At the LDA level, a nanosheet of MoTe2 (180°-twisted bilayer, Te-on-Mo stacking) shows an electron affinity (EA) of 4.1 eV. At the PBEsol level, InScY (P3m1) ((2+2) SL) (remark: doubtful) shows a DOS near EF (about ±0.4 eV) of 1.118 states/eV per atom. According to mBJ, TiSrO3 (P4mm) (remark: doubtful) has a hole effective mass mh* harmonically averaged over directions of 1.394 m0. At the PET-OMAD-S+D3(BJ) (machine-learned potential) level, a sheet of BiSbTe3 (two layers, parallel, Te over Sb) shows an adhesion energy between the two layers of 0.647 J/m². According to revPBE, Al4SbAsBi2 (P-4m2) (1 + 1 superlattice) has a hole effective mass mh* harmonically averaged over directions of 0.093 m0. At the PBEsol level, Sn5PbLaCa (Pmm2) ((1+1) SL) shows an E_form of -0.5 eV per atom. According to PBE+D3(BJ), a nanosheet of InTe (180°-twisted bilayer, Te-on-In stacking) has a valence band maximum below the vacuum level of 5.1 eV. At the HSE06@PBE level, a nanosheet of SnS2 shows a calculated energy band gap of 2.4 eV.